Calculated properties

DFT-PBEsol gives a neutral Ca vacancy (V_Ca) in CaAuAs (space group P31m) (27-atom host supercell) a density of states within about 0.4 eV of the Fermi level of 0.272 states/eV per atom. r2SCAN+rVV10 predicts that a neutral O self-interstitial (O_i) in La6CO5 (space group C2/m) (36-atom host supercell) has a density of states within about 0.4 eV of the Fermi level of 0.317 states/eV per atom.